Calculated properties

[DD-RSH-CAM] HgCN2 [P2_1/c, No. 14], -2.4% [001] uniaxial strain: calculated smallest direct gap = 4.146 eV
[DFT (LDA)] Ca3InO [Pm-3m, No. 221]: calculated band gap = 0.00 eV
[PBEsol+DMFT] Ru2Ir2Co [Immm, No. 71]: largest lasting moment of a d shell in the paramagnet = 0.474 μB, largest instantaneous moment of a d shell = 1.578 μB, mass enhancement of the quasiparticles = 1.390
[PET-MAD-S 1.6 (machine-learned potential)] Fr2LuAgBr6 [Fm-3m, No. 225], +1.5% strain along [110], no Poisson relaxation: energy relative to the unstrained cell = 0.834 meV/atom, uniaxial stress, positive in tension = 0.493 GPa